Simulation summary

Hf2Co3Ru in R-3m / r²SCAN / mean Bader charge (Hf) 1.46 e / mean Bader charge (Co) -0.53 e / mean Bader charge (Ru) -1.31 e
Sc$_5$Sn$_3$Si in P6$_3$/mcm / r²SCAN / mean Bader charge (Sc) 1.42 e / mean Bader charge (Sn) -1.83 e / mean Bader charge (Si) -1.58 e